Crystal, Symmetry, Theory, net spin moment [μB/atom]
AlB2-type YSi2, -, LDA, 0.0
Ba3SiO, "Pnma, no. 62", HSE06, 0.0